TaN (22-43) twin boundary (WC type)
functional: LDA + Landauer transport
remark: the same calculation in r2SCAN missed its lab check on pure metals' clean boundaries; sensitive to the cell, as the crystal has few channels; its magnetic state is unsure
specific resistance (resistance × area): 67.5 fΩ m²